First-principles data

* α-zinc silicate: r²SCAN+D4 E_form -2.29 eV/atom [measured: formation enthalpy -1644 kJ/mol, or -2.434 eV/atom (willemite, 298 K)]
* Li₂In₂SiS₆ in Cc: HSE06+D3 E_form -1.02 eV/atom